[SiO(C2H3NO2)(OH)2]²⁻ in aqueous solution, tetrahedral, singlet, ligand bound by 1 O on N; ligand, in any protonation state: acetohydroxamate by B3LYP-D4/C-PCM with no outer waters -> bond length from Si to the ligand's O on N 1.688 Å, length of the terminal Si–oxo bond 1.571 Å, shortest bond distance r(Si–OH) 1.664 Å, maximum Si–OH bond distance 1.677 Å